Calculated properties

| Crystal | System | Functional | C_Q(²⁵Mg) [MHz] | Quadrupolar asymmetry parameter η_Q | Voronoi spin population of the atom [electrons] |
|---|---|---|---|---|---|
| magnesium oxide | point defect Pd(Mg), charge 0, spin 1, about Oh symmetry, nucleus: Mg with 6 O at 2.10 to 2.11 Å, 2.98 Å from the atom with the most spin, mean of 12 alike | DFT-HSE06 | 1.36 | 0.14 | -0.003 |